Simulation summary

## CuAgGa2Br8 [C2]
PBEsol results
polycrystalline shear modulus in the Voigt-Reuss-Hill approximation: 4.61 GPa
Young's modulus (Voigt–Reuss–Hill average): 11.49 GPa
ω_max(Γ) of the simulation cell: 272.0 cm-1
energy of mixing ΔE_mix (reference states: CuGaBr4 and AgGaBr4, both in space group I-4): 1.460 meV atom⁻¹
isotropic Poisson ratio (VRH): 0.247
longitudinal sound velocity v_l (polycrystalline): 1.793 km/s